Computed values

compound  space group  case  functional  remark  spin population summed over all Hf atoms [electrons]  spin population summed over all O atoms [electrons]  spin population summed over all Ti atoms [electrons]
monoclinic HfO2  No. 14  O self-interstitial neighboring Ti incorporated on the Hf sublattice, charge -1, spin 1/2, about C1 symmetry  HSE06  this charge is never the stable one  -0.04  1.04  0.00